DFT results

Rb2InGaTe4 (I-42m, #121) was studied in r2SCAN+rVV10, where its density equals 5.16 g/cm³, its energy above competing phases equals 4 meV/atom and its cohesive energy equals 3.04 eV/atom.
Within r2SCAN+rVV10, Ag3Ga4Se8 (P-4) is found to have a density of 5.52 g/cm³, an energy above competing phases of 37 meV/atom, a cohesive energy of 3.37 eV/atom and a states at Fermi level of 0.52 per eV per atom.
P15S2 (Pc) was studied in r2SCAN+rVV10, where its density equals 2.44 g/cm³, its energy above competing phases equals 33 meV/atom and its cohesive energy equals 3.50 eV/atom.
Ba5PtAuAl18 (P-1, #2) was studied in r2SCAN, where its density equals 4.48 g/cm³, its energy above competing phases equals 16 meV/atom, its cohesive energy equals 3.76 eV/atom and its states at Fermi level equals 0.35 per eV per atom.
LiCo4P12 (Im-3, #204) was studied in r2SCAN, where its density equals 4.43 g/cm³, its energy above competing phases equals 42 meV/atom, its cohesive energy equals 4.09 eV/atom and its states at Fermi level equals 0.31 per eV per atom.
Sm4(HO2)(SeO4)4(OH)3·4H2O (P1, #1) was studied in r2SCAN+rVV10, where its density equals 4.41 g/cm³ and its energy above competing phases equals 22 meV/atom.
Within r2SCAN, ZrTa2C3 (Fddd, #70) is found to have a density of 11.60 g/cm³, an energy above competing phases of 0 meV/atom, a cohesive energy of 8.23 eV/atom and a states at Fermi level of 0.28 per eV per atom.
Within r2SCAN+rVV10, rubidium oxide (P42/mnm, #136) is found to have a density of 3.52 g/cm³ and a cohesive energy of 2.54 eV/atom. In the lab, Rb2O (Fm-3m) shows a density of 4 g/cm³. In the lab, Rb2O (cubic, Fm-3m) shows a cohesive energy of 2.569 eV per atom (0 K).
Within r2SCAN, Ti4Co4SnSb3H (Cm) is found to have a density of 7.43 g/cm³ and a cohesive energy of 4.44 eV/atom.
Within r2SCAN, G-phase Mg6Ni16Si7 is found to have a density of 6.05 g/cm³, an energy above competing phases of -59 meV/atom, a cohesive energy of 4.58 eV/atom and a states at Fermi level of 0.58 per eV per atom.
CeB (Cmcm, #63) was studied in r2SCAN, where its density equals 6.20 g/cm³, its energy above competing phases equals 52 meV/atom, its cohesive energy equals 5.45 eV/atom and its states at Fermi level equals 1.28 per eV per atom.
Within optB86b-vdW, TlRu11O44(IO3) (P1) is found to have a density of 3.80 g/cm³ and an energy above competing phases of 38 meV/atom.
Rb2ZnTe2 (P42/mcm, #132) was studied in r2SCAN+rVV10, where its density equals 4.33 g/cm³, its energy above competing phases equals 34 meV/atom and its cohesive energy equals 2.67 eV/atom.
Mn3SnSb (C2/m, #12) was studied in r2SCAN, where its density equals 7.02 g/cm³, its cohesive energy equals 3.14 eV/atom and its states at Fermi level equals 0.468 per eV per atom.
AgCu2TaTe2S2 (I-4m2) was studied in r2SCAN, where its density equals 5.89 g/cm³, its energy above competing phases equals 36 meV/atom and its cohesive energy equals 4.13 eV/atom.
molybdenum dioxide (Pnma, #62) was studied in r2SCAN, where its density equals 6.57 g/cm³, its energy above competing phases equals 6 meV/atom and its cohesive energy equals 5.87 eV/atom. When MoO2 (monoclinic, P21/c) is measured, the cohesive energy is 5.9898 eV per atom (0 K). When MoO2 (rutile-type) is measured, the density is 6.47 g/cm³.
Within r2SCANh, Pb26NiS27 (R3m, #160) is found to have a density of 7.43 g/cm³.
Zr7MnPt8Sn8 (F-43m) was studied in r2SCAN, where its density equals 10.30 g/cm³, its energy above competing phases equals 37 meV/atom, its cohesive energy equals 5.79 eV/atom and its states at Fermi level equals 0.23 per eV per atom.
Within r2SCAN+rVV10, LaSc2AlN4 (Cmcm, #63) is found to have a density of 5.14 g/cm³ and a cohesive energy of 6.30 eV/atom.
Within r2SCAN+rVV10, Cs2Sc6S9 (P-62m, #189) (nonmagnetic calculation) is found to have a density of 3.37 g/cm³, a cohesive energy of 5.31 eV/atom and a states at Fermi level of 0.287 per eV per atom.
Within r2SCAN+U, Ca8VMo7O32 (P-4) is found to have a density of 4.17 g/cm³, an energy above competing phases of 28 meV/atom and a states at Fermi level of 0.16 per eV per atom.
Within r2SCAN, 4H-GaAs (P63mc) is found to have a density of 5.28 g/cm³, an energy above competing phases of 5 meV/atom and a cohesive energy of 3.29 eV/atom. In experiments on GaAs (F-43m), the cohesive energy is 3.26 eV per atom (bulk 3D crystal). In experiments on GaAs (cubic, F-43m), the density is 5.35 g/cm³.
Within r2SCAN, Ti2GeO6 (Pbcn, #60) is found to have a density of 4.95 g/cm³, an energy above competing phases of 22 meV/atom and a cohesive energy of 6.17 eV/atom.
Li3NdAs2 (P-3m1, #164) was studied in r2SCAN, where its density equals 4.70 g/cm³ and its energy above competing phases equals -12 meV/atom.
Ba2SnB6O6S6 (R-3, #148) was studied in r2SCAN, where its density equals 2.89 g/cm³, its energy above competing phases equals 61 meV/atom and its cohesive energy equals 5.60 eV/atom.
Within r2SCAN, Si2As2H7 (P-1, #2) is found to have a density of 1.96 g/cm³, an energy above competing phases of 52 meV/atom and a cohesive energy of 2.85 eV/atom.
NaCaSbO4 (Pbcn, #60) was studied in r2SCAN, where its density equals 4.33 g/cm³, its energy above competing phases equals 23 meV/atom and its cohesive energy equals 4.66 eV/atom.
Sr2ErNbO6 (C2/m, #12) was studied in r2SCAN, where its density equals 6.32 g/cm³ and its energy above competing phases equals 7 meV/atom.
Within r2SCAN, WMo2C2O2 (R-3m, #166) is found to have a density of 9.28 g/cm³, an energy above competing phases of 39 meV/atom, a cohesive energy of 6.70 eV/atom and a states at Fermi level of 0.17 per eV per atom.
Ba4Ti2O7(O2) (P4/nmm, #129) was studied in r2SCAN+rVV10, where its density equals 5.91 g/cm³, its energy above competing phases equals 18 meV/atom and its cohesive energy equals 6.10 eV/atom.
Rb6Cu3MnTa2Se4S8 (Fddd) was studied in r2SCAN, where its density equals 4.05 g/cm³.
Ni8Ti7TaO24 (R3, #146) was studied in r2SCAN, where its density equals 5.61 g/cm³, its energy above competing phases equals 27 meV/atom, its cohesive energy equals 6.10 eV/atom and its states at Fermi level equals 0.32 per eV per atom.